crystal, space group, theory, remark, net magnetic moment [μB/atom]
NaSb₂Te₂, R-3m, r²SCAN+rVV10, -, 0.00
BiCu₃Se₄, I-42m, r²SCAN, -, 0.00
Sm₂RuSi, Amm2, r²SCAN, 4f moments left out, 0.00
Nb₄MoTe₄, I4/m, r²SCAN+rVV10, -, 0.00